## Ba3B2S6 (space group C2/m)
r2SCAN+rVV10 shifted to the HSE06 gap results
long-wavelength index of refraction: 2.15
high-frequency dielectric constant: 4.62
index of refraction at 589 nm: 2.24
birefringence in the long-wavelength limit: 0.247
birefringence Δn at 589 nm: 0.287
ν_d: 16